orthorhombic Ir3LaSi2 (Imma), without spin polarization by r2SCAN → bulk modulus B 207 GPa